Formula	Space group	Functional	Bulk modulus [GPa]
SrNiZn2	R-3m, #166	r2SCAN	59